DFT results

Within r2SCAN+U, monoclinic TiHCl₂ (space group C2/m) is found to have a density ρ of 2.44 g/cm^3 and an energy above the convex hull of competing phases of 151 meV per atom.